{"compound": "regular Si-Si bond near the nitrided SiO2/Si(001) interface", "system": "1.2 Å into the Si from interface 1, total charge 0, reaction: Si-Si + H2O → Si-OH + H-Si", "method": "RPBE + transition-state theory with a kT/h prefactor", "remark": "one path at one site in one model; not checked against measurements", "log10 of the zero-point-corrected forward rate per second (at 125 °C)": -9.8, "log10 of the zero-point-corrected forward rate per second (at 400 °C)": -0.3, "log10 of the zero-point-corrected reverse rate per second (at 125 °C)": -2.3, "log10 of the zero-point-corrected reverse rate per second (at 400 °C)": 4.1}
{"compound": "SiO2/Si0.75Ge0.25(001) interface with the Si0.75Ge0.25 strained to Si", "system": "Si dangling bond (backed by two Si and one Ge, a model of the Pb1 centre) near the interface, 1.0 Å into the Si0.75Ge0.25 from interface 1, total charge 0, reaction: Si• + HF → Si-F + H", "method": "LC-ωPBE + transition-state theory with a kT/h prefactor", "remark": "one path at one site in one model; a route with other bond changes is lower; an end point may not be fully relaxed; more than one step, with one saddle converged; the path dips below its start; not checked against measurements", "log10 of the zero-point-corrected forward rate per second (at 125 °C)": -12.0, "log10 of the zero-point-corrected forward rate per second (at 400 °C)": -1.6}